Calculated properties

r2SCAN+rVV10 run on RbK3Te4 (Pmm2, no. 25) finished: density = 3.33 g/cm³, energy above competing phases = 64 meV/atom, cohesive energy = 2.66 eV/atom
r2SCAN run on scheelite SrWO4 (I4_1/a, no. 88) finished: density = 6.33 g/cm³, energy above competing phases = -118 meV/atom, cohesive energy = 6.39 eV/atom [experiment: density 6.35 g/cm³ (scheelite, calculated from X-ray cell)]
r2SCAN+U+rVV10 run on Ni4(Se2O7)(SeO4)3 (Amm2, no. 38) finished: density = 4.52 g/cm³, energy above competing phases = 22 meV/atom
r2SCAN+rVV10 run on KHf20HTe8 (P1) finished: density = 10.55 g/cm³, energy above competing phases = 28 meV/atom, cohesive energy = 5.74 eV/atom, states at Fermi level = 0.54 per eV per atom
r2SCAN run on Ir3Pt19Cu2Si12 (P-42m, no. 111) finished: density = 14.45 g/cm³
r2SCAN run on Ba4Zr3TiO12 (I4mm, no. 107) finished: density = 6.15 g/cm³, energy above competing phases = 10 meV/atom, cohesive energy = 6.74 eV/atom
r2SCAN run on Zr3Pt2C2 (R-3m, no. 166) finished: density = 10.51 g/cm³, cohesive energy = 7.08 eV/atom, states at Fermi level = 0.474 per eV per atom
r2SCAN+U run on Ac4Co3MoO12 (P21/c) finished: density = 8.54 g/cm³, energy above competing phases = -4 meV/atom